Simulation summary

crystal	system	method	remark	¹⁷O quadrupole coupling constant (C_Q) [MHz]	asymmetry parameter η of the electric field gradient tensor
reduced-density amorphous InGaZnO4 (ρ = 5.24 g cm⁻³)	O atom (bonded to 2 In, 1 Ga and 1 Zn; 2.86 Å from the defect) at an O vacancy holding one H (charge +1; as H on metal; the missing O was bonded to 2 In and 2 Zn; nearest metals Zn at 1.7 Å, In at 2.3 Å, Zn at 2.4 Å, In at 2.8 Å and Zn at 4.3 Å)	DFT-r2SCAN	such values missed their lab check; a learned potential made the glass; includes a lasting rearrangement of the glass	2.56	0.84